The (013) surface of SrCaTl (Pnma) was studied in DFT (r2SCAN), where its E_vac − E_F equals 3.09 eV.